First-principles data

* tetragonal CoSbO3 (P4/nmm, tetragonal): r2SCAN+U+rVV10 density ρ 5.90 g/cc, E_compound − E_competing phases 271 meV/atom
* monoclinic KSrNi2Ti8N12 (C2/m, monoclinic): DFT-r2SCAN formation energy -1.3 eV atom⁻¹
* In2WO6 (C2/c), no spin: DFT-r2SCAN density ρ 7.59 g/cc, cohesive energy (E_coh) 5.35 eV atom⁻¹
* triclinic KNa13LaTcSi4O20 (P1, triclinic): DFT-r2SCAN cell volume per atom 13 Å³/atom
* monoclinic Y2Co2Se5 (Cm, monoclinic): r2SCAN+rVV10 cell volume per atom 25 Å³/atom
* orthorhombic BiFe3O6 (Pna2_1, orthorhombic): r2SCAN+U largest local moment 3.93 μ_B, saturation magnetic polarisation Js 0.00 T, FM stabilisation energy against the most favourable competing order -190 meV per magnetic atom
* NiSi2 (Fm-3m): DFT-r2SCAN modulus of rigidity (G) 58 GPa, modulus of elasticity in tension 156 GPa
* monoclinic HfSe2S(001) (P2_1/m, monoclinic): r2SCAN+rVV10 E_vac − E_VBM 5.8 eV
* rhombohedral FeNi (R-3m, rhombohedral): DFT-r2SCAN density ρ 8.48 g/cc, E_compound − E_competing phases 107 meV/atom, cohesive energy (E_coh) 4.66 eV atom⁻¹, DOS at EF 0.92 per eV per atom; vs observed: FeNi (tetrataenite, P4/mmm): density = 8.28 g/cm³
* triclinic FePO4(001) (P-1, triclinic): DFT-r2SCAN surface formation energy 0.2 J m-2
* trigonal Na2Si (P3_121, trigonal): DFT-r2SCAN calculated Eg 0.0 eV
* BaCa2O3 (Pmma): PET-MAD, harmonic, on a structure that the potential relaxed and DFT didn't lowest zone-center optical phonon frequency (MLIP, imaginary shown as negative) 14 cm⁻¹, highest Γ-point phonon frequency without LO-TO splitting (machine-learning potential) 567 cm⁻¹, phonon ω_min over cell-doubling q (ML potential, < 0 if imaginary) 7 cm⁻¹, largest imaginary phonon frequency from a machine-learning potential (given as negative, 0 if none) 0 cm⁻¹, maximum phonon frequency (machine-learning potential) 570 cm⁻¹, average phonon frequency from a machine-learning interatomic potential 248 cm⁻¹
* Th2Co2In (P4/mbm): DFT-r2SCAN cell volume per atom 21 Å³/atom
* monoclinic Sn3O4 (P2_1/c, monoclinic): r2SCAN+rVV10 bulk modulus K 42 GPa
* hexagonal FrNdPo2 (P6_3/mmc, hexagonal): r2SCAN+rVV10 modulus of rigidity (G) 14.8 GPa, modulus of elasticity in tension 37.3 GPa
* rhombohedral TiCu4As2P2 (R-3m, rhombohedral): r2SCAN+rVV10 density ρ 6.07 g/cc, E_compound − E_competing phases 39 meV/atom, cohesive energy (E_coh) 4.15 eV atom⁻¹, DOS at EF 0.25 per eV per atom
* monoclinic LiBe4In4Al5Si6N20(120) (Pc, monoclinic): DFT-r2SCAN (remark: may be polar) surface formation energy 2.0 J m-2
* hexagonal ZnS2 (P6_3/mmc, hexagonal): DFT-HSE06 calculated minimum direct band gap 1.05 eV
* rhombohedral Ni3VO5 (R-3m, rhombohedral): r2SCAN+U largest local moment 1.67 μ_B, saturation magnetic polarisation Js 0.00 T, FM stabilisation energy against the most favourable competing order -70 meV per magnetic atom
* trigonal BiGeTe3 (P-31c, trigonal): r2SCAN+rVV10 modulus of rigidity (G) 14 GPa, modulus of elasticity in tension 35 GPa
* Nb2AlC MAX phase (P6_3/mmc, hexagonal): DFT-r2SCAN modulus of rigidity (G) 120 GPa, modulus of elasticity in tension 296 GPa; vs observed: shear modulus = 117 GPa, Young's modulus = 286 GPa
* Si3As4 (P-43m): AFQMC on the volume (with the RPA's size correction) B0 (AFQMC) 72 GPa, AFQMC atomic volume 21.31 Å³/atom, AFQMC volume correction -1.3 %
* MgZrIrAl (F-43m), (110) surface: DFT-r2SCAN surface formation energy 1.7 J m-2
* trigonal SrTh2H6 (P-3m1, trigonal): DFT-r2SCAN cell volume per atom 14 Å³/atom